Task: estimate the HSE06 hybrid DFT result for PrBi₂O₄Br (P4/mmm) (remark: 4f levels left out).
Answer: calculated least direct gap 2.80 eV and calculated band gap with spin-orbit coupling 1.94 eV

Task: estimate the r2SCAN meta-GGA result for intermetallic Mg₇Cd (P6̄m2).
Answer: magnetic moment 0.0 μB per atom

Task: estimate the r²SCAN+rVV10 result for MgGe₂B₂O₈ (P1̄).
Answer: formation energy -2.2 eV per atom

Q: What does r2SCAN meta-GGA give for an intermetallic Lu₂NiAg(110) slab (P4/mmm) (spin polarisation off)?
A: The surface energy is 1.2 J/m².